Calculated properties

- cubic Co₂RuSi (space group Fm3̄m): PBEsol theoretical density 8.861 g cm⁻³, average distance from each atom to its closest neighbor 2.468 Å, a-axis lattice constant 5.700 Å, average Ru-site bond length (8 nearest neighbors) 2.468 Å
- Sn3Si2C3 (space group Amm2): PBE theoretical density 5.020 g cm⁻³, average distance from each atom to its closest neighbor 2.007 Å, a-axis lattice constant 3.432 Å, b-axis length 6.206 Å, length of lattice vector c 13.92 Å, average Sn-site bond length (2 nearest neighbors) 2.274 Å
- tetragonal ZrSF₂ (space group P4/mmm): r2SCAN theoretical density 3.150 g cm⁻³, a-axis lattice constant 4.173 Å, length of lattice vector c 4.883 Å
- cubic NbWCo₄ (space group F4̄3m): PBEsol theoretical density 11.92 g cm⁻³, average distance from each atom to its closest neighbor 2.458 Å, a-axis lattice constant 6.586 Å, average Nb-site bond length (16 nearest neighbors) 2.761 Å
- zincblende magnesium telluride: PBEsol theoretical density 3.782 g cm⁻³, average distance from each atom to its closest neighbor 2.788 Å, a-axis lattice constant 6.438 Å, average Mg-site bond length (4 nearest neighbors) 2.788 Å; vs expt.: a = 6.42 Å (zincblende); MgTe (phase not stated): density 3.86 g/cm³ (hexagonal)
- rhombohedral Ga₂AlBSb₄ (space group R3m): PBEsol theoretical density 5.297 g cm⁻³, average distance from each atom to its closest neighbor 2.508 Å, a-axis lattice constant 4.176 Å, length of lattice vector c 41.36 Å, mean first-shell distance ⟨R⟩ for the Sb site 2.564 Å
- HfTa (space group Pm-3m): PBE theoretical density 14.90 g cm⁻³, average distance from each atom to its closest neighbor 2.963 Å
- tetragonal nitinol (space group P4/mmm): PBEsol theoretical density 6.776 g cm⁻³, average distance from each atom to its closest neighbor 2.570 Å, a-axis lattice constant 3.000 Å, length of lattice vector c 2.901 Å, average Ni-site bond length (12 nearest neighbors) 2.697 Å; vs expt.: TiNi (phase not stated): density 6.5 g/cm³
- trigonal CoAg₂Al₃ (space group P3m1), collinear AFM, moments changing sign from one (0001) plane to the next: PBEsol theoretical density 6.560 g cm⁻³, average distance from each atom to its closest neighbor 2.629 Å
- L12 TiPt3 (space group Pm-3m), +1% biaxial strain in the (110) plane: PBEsol theoretical density 17.52 g cm⁻³, average distance from each atom to its closest neighbor 2.737 Å, shortest Ti–X distance (X in the first shell) 2.737 Å, d_max from Ti to its first coordination shell 2.784 Å, lattice strain Δd/d0 of the (110) planes -0.713 %
- tetragonal Sr₂ZrTiO₆ (space group P4mm): PBE theoretical density 5.032 g cm⁻³, average distance from each atom to its closest neighbor 2.118 Å, a-axis lattice constant 4.047 Å, length of lattice vector c 8.268 Å
- monoclinic Sn₂LaTaO₆ (space group C2/m): PBEsol theoretical density 7.077 g cm⁻³, average distance from each atom to its closest neighbor 2.080 Å, a-axis lattice constant 9.856 Å, b-axis length 5.692 Å, length of lattice vector c 6.528 Å, β angle of the conventional unit cell 123.2 deg
- orthorhombic PbH₄ (space group Cmcm): PBEsol theoretical density 6.136 g cm⁻³, average distance from each atom to its closest neighbor 1.120 Å, a-axis lattice constant 4.247 Å, b-axis length 11.43 Å, length of lattice vector c 4.712 Å, average Pb-site bond length (3 nearest neighbors) 2.820 Å
- rock-salt PbTe (space group Fm-3m), +1% biaxial strain in the (001) plane: PBEsol theoretical density 8.154 g cm⁻³, average distance from each atom to its closest neighbor 3.219 Å, shortest Te–X distance (X in the first shell) 3.219 Å, d_max from Te to its first coordination shell 3.254 Å, lattice strain Δd/d0 of the (001) planes -0.075 %; vs expt.: unstrained PbTe (altaite, Fm-3m): density 8.2 g/cm³ (specific gravity)
- trigonal PbSnZnSe₃ (space group P3m1): rev-vdW-DF2 theoretical density 6.944 g cm⁻³, average distance from each atom to its closest neighbor 2.866 Å, a-axis lattice constant 4.121 Å, length of lattice vector c 10.21 Å, average Se-site bond length (3 nearest neighbors) 2.820 Å
- tetragonal Co₂ZrV₂ (space group I4/mmm): PBEsol theoretical density 7.244 g cm⁻³, average distance from each atom to its closest neighbor 2.401 Å, a-axis lattice constant 3.806 Å, length of lattice vector c 9.841 Å, average V-site bond length (5 nearest neighbors) 2.304 Å
- orthorhombic TaWRu₂Co₂ (space group Imm2): PBEsol theoretical density 14.15 g cm⁻³, average distance from each atom to its closest neighbor 2.519 Å, a-axis lattice constant 4.747 Å, b-axis length 4.957 Å, length of lattice vector c 6.829 Å, average W-site bond length (16 nearest neighbors) 2.873 Å
- cubic tungsten trioxide, -3% isotropic strain within the (110) plane: PBE theoretical density 7.091 g cm⁻³, average distance from each atom to its closest neighbor 1.886 Å, shortest W–X distance (X in the first shell) 1.860 Å, d_max from W to its first coordination shell 1.912 Å, lattice strain Δd/d0 of the (110) planes 2.341 %; vs expt.: unstrained WO3 (monoclinic, P21/c): density 7.2 g/cm³
- D022 niobium trialuminide: PBEsol theoretical density 4.611 g cm⁻³, average distance from each atom to its closest neighbor 2.703 Å, a-axis lattice constant 3.823 Å, length of lattice vector c 8.567 Å, average Nb-site bond length (12 nearest neighbors) 2.815 Å; vs expt.: a = 3.844, c = 8.605 Å (D022); NbAl3 (tetragonal, I4/mmm): density 4.46 g/cm³ (theoretical density)
- NbSSe (space group P-3m1), P-3m1 order with 15% unlike pairs: PBE+D3(BJ) theoretical density 5.691 g cm⁻³, average distance from each atom to its closest neighbor 2.527 Å, a-axis lattice constant 3.361 Å, length of lattice vector c 24.33 Å
- orthorhombic Ti₂CuAl (space group Pmmm): PBEsol theoretical density 5.265 g cm⁻³, average distance from each atom to its closest neighbor 2.604 Å, a-axis lattice constant 2.879 Å, b-axis length 3.871 Å, length of lattice vector c 5.271 Å, average Ti-site bond length (12 nearest neighbors) 2.752 Å
- HfSiO4 (space group F-43m): PBEsol theoretical density 3.281 g cm⁻³, average distance from each atom to its closest neighbor 1.672 Å, a-axis lattice constant 8.182 Å, average Hf-site bond length (4 nearest neighbors) 1.920 Å; vs expt.: HfSiO4 (phase not stated): density 6.97 g/cm³
- monoclinic Na₆PbWO₈ (space group P2): PBEsol theoretical density 5.405 g cm⁻³, average distance from each atom to its closest neighbor 2.112 Å, a-axis lattice constant 5.560 Å, b-axis length 6.652 Å, length of lattice vector c 5.796 Å, β angle of the conventional unit cell 109.7 deg
- trigonal Hf₂S₃Se (space group P3m1): rev-vdW-DF2 theoretical density 6.402 g cm⁻³, average distance from each atom to its closest neighbor 2.564 Å, a-axis lattice constant 3.646 Å, length of lattice vector c 11.99 Å, average Hf-site bond length (6 nearest neighbors) 2.576 Å
- hexagonal TiMnFe₄ (space group P6̄m2): PBE (remark: doubtful) theoretical density 7.279 g cm⁻³, average distance from each atom to its closest neighbor 2.467 Å, a-axis lattice constant 4.715 Å, length of lattice vector c 7.729 Å, average Ti-site bond length (16 nearest neighbors) 2.801 Å
- tetragonal GaIn₂SbAs₂ (space group I4̄m2): PBE theoretical density 5.315 g cm⁻³, average distance from each atom to its closest neighbor 2.645 Å, a-axis lattice constant 4.380 Å, length of lattice vector c 18.60 Å, average Sb-site bond length (4 nearest neighbors) 2.812 Å
- PbZn4Te5 (space group R3m): PBEsol theoretical density 5.974 g cm⁻³, average distance from each atom to its closest neighbor 2.672 Å, a-axis lattice constant 4.321 Å, length of lattice vector c 57.07 Å, mean first-shell distance ⟨R⟩ for the Te site 2.638 Å
- cubic iron platinum (space group Pm3̄m): PBE (remark: not the ground state) theoretical density 14.60 g cm⁻³, average distance from each atom to its closest neighbor 2.646 Å, a-axis lattice constant 3.056 Å, average Pt-site bond length (8 nearest neighbors) 2.646 Å; vs expt.: FePt (tetraferroplatinum, P4/mmm): density 15.07 g/cm³
- YAl3N4 (space group R-3m): PBE theoretical density 4.697 g cm⁻³, average distance from each atom to its closest neighbor 2.124 Å, a-axis lattice constant 3.047 Å, length of lattice vector c 59.59 Å, average Al-site bond length (6 nearest neighbors) 2.103 Å
- silicon-XII: PBEsol theoretical density 2.619 g cm⁻³, average distance from each atom to its closest neighbor 2.362 Å, a-axis lattice constant 9.379 Å, length of lattice vector c 5.610 Å, average Si-site bond length (4 nearest neighbors) 2.370 Å; vs expt.: Si (Fd-3m): density 2.33 g/cm³ (bulk)
- Pb2SeTe (space group R3m): PBEsol theoretical density 6.476 g cm⁻³, average distance from each atom to its closest neighbor 2.935 Å, a-axis lattice constant 4.306 Å, length of lattice vector c 29.74 Å, average Pb-site bond length (4 nearest neighbors) 3.052 Å
- rhombohedral AlBN₂ (space group R3m): r2SCAN theoretical density 3.330 g cm⁻³, average distance from each atom to its closest neighbor 1.643 Å, a-axis lattice constant 2.853 Å, length of lattice vector c 13.97 Å, mean first-shell distance ⟨R⟩ for the N site 1.718 Å